Calculated properties

SG4 predicts that Ga incorporated on the Cd sublattice (site 4 of 4) in CdZnO2 (Cm, No. 8) (1 in 8) has a substitution energy E_sub of -2.02 eV.
DFT (LDA) predicts that Sc5SiS4 (I4/m, No. 87) has an electronic density of states near the Fermi level (within about 0.4 eV) of 0.393 states/eV per atom.